- O_i at the asymmetric 104° (2 -3 5)/(-1 0 -1) GB in NiSi (MnP type), MLFF-screened site, rank 49 out of 156 counting from the most stable, areal solute concentration 0.79 atoms/nm²: PBEsol (remark: not checked against measurements; may depend on the cell's size) impurity segregation energy measured from its most stable position in bulk NiSi (negative if trapped) -0.71 eV